| Compound | Space group | System | Method | Remark | Result |
|---|---|---|---|---|---|
| Ru2Al3 | I4/mmm | Ca migration by the vacancy mechanism, on Al's site, paired with a vacancy of Al | r²SCAN | this method missed its lab check; an upper bound | activation energy of diffusion at a fixed vacancy concentration 1.10 eV |
| diamond-cubic Ge | Fd-3m | As on Ge's site next to As on Ge's site, in its lowest form at each charge | HSE06 | - | lowest principal value of the elastic dipole (positive if it expands the crystal) (charge 0) 0.0 eV; middle principal value of the elastic dipole (positive if it expands the crystal) (charge 0) 0.0 eV; highest principal value of the elastic dipole (positive if it expands the crystal) (charge 0) 7.2 eV |